1. interstitial oxygen at the coincidence boundary between IrAl(110) and the Ta-terminated (0001) surface of WC-type TaN, one solute atom per 1.14 nm², matched at 9:16 surface cells, rotated by 5.9°, TaN strained by -0.4% and -4.2%: r²SCAN (remark: this method missed its lab check; an idealized interface, with no sites tried inside the TaN; the host has moments that may be an artifact; the conductor would break within itself first) Δ(2γ_int) per solute atom in the Rice-Wang model, solute on the TaN fracture surface (negative = embrittling) -2.84 eV, change in ideal work of separation per unit area on solute segregation, solute remaining on the TaN surface -0.40 J/m^2
2. Bi at the coincidence-site interface formed by joining Mo(110) to Ru(0001), one solute atom per 1.05 nm², matched at 15:16 surface cells, rotated by 24.7°, Ru strained by 3% and 0.9%: RPBE (remark: the same calculation in r2SCAN missed its lab check; an idealized interface, with no sites tried inside the Ru) ΔW_sep per solute atom (Rice-Wang), solute on the Mo fracture surface, negative for embrittlement -3.28 eV
3. W substituting for Ti at the coincidence interface of C54 TiSi2(001) with Ta-terminated WC-type TaN(0001), one solute atom per 1.38 nm², matched at 7:19 surface cells, rotated by 4.2°, TaN strained by -1.2% and -1.8%, with a the shortest axis and c the longest: GGA-PBEsol (remark: the same calculation in r2SCAN missed its lab check; an idealized interface, with no sites tried inside the TaN; the conductor would break within itself first) Δ(2γ_int) per solute atom in the Rice-Wang model, solute on the TaN fracture surface (negative = embrittling) 3.71 eV
4. Ru segregant at the Ta-terminated Mo(110)/WC-type TaN(0001) coincidence interface, one solute atom per 1.05 nm², matched at 15:14 surface cells, rotated by 0.4°, TaN strained by 1.4% and -0.7%: GGA-PBEsol (remark: the same calculation in r2SCAN missed its lab check; an idealized interface, with no sites tried inside the TaN) ΔW_sep per solute atom (Rice-Wang), solute on the Mo fracture surface, negative for embrittlement 0.02 eV
5. Ni at the fcc Cu Σ27(115)[1-10] symmetric tilt grain boundary, one solute atom per 1.00 nm²: r²SCAN (remark: only its sign was checked against measurements) ΔW_sep per solute atom (Rice-Wang), solute at the most stable site of either fracture surface, negative for embrittlement 0.03 eV, change in work of separation per unit area (solute at its most stable site on either fracture surface) 0.00 J/m^2
6. interstitial B at the coincidence interface of Pnma NiSi(010) with Ta-terminated WC-type TaN(0001), one solute atom per 1.42 nm², matched at 5:19 surface cells, rotated by 7.4°, TaN strained by 3.5% and -3%: RPBE (remark: the same calculation in r2SCAN missed its lab check; an idealized interface, with no sites tried inside the TaN; the conductor would break within itself first) Δ(2γ_int) per solute atom in the Rice-Wang model, solute on the TaN fracture surface (negative = embrittling) -0.04 eV
7. C at the coincidence interface of Mo(110) with β-Si3N4(0001), one solute atom per 1.05 nm², matched at 15:2 surface cells, rotated by 19.5°, Si3N4 strained by 3.6% and 1.5%: GGA-PBEsol (remark: the same calculation in r2SCAN missed its lab check; an idealized interface, with no sites tried inside the Si3N4; a lower structure may exist; the fracture surfaces are metastable; the parted face has a broken bond, near which the guest sits; includes a transfer of charge that parted faces wouldn't have) Δ(2γ_int) per solute atom in the Rice-Wang model, solute on the Si3N4 fracture surface (negative = embrittling) 0.71 eV
8. Ga solute at the (10-11)[1-210] symmetrical tilt grain boundary in hcp Ru, one solute atom per 0.66 nm²: GGA-PBEsol (remark: only its sign in r2SCAN was checked against measurements) ΔW_sep per solute atom (Rice-Wang), solute at the most stable site of either fracture surface, negative for embrittlement -1.11 eV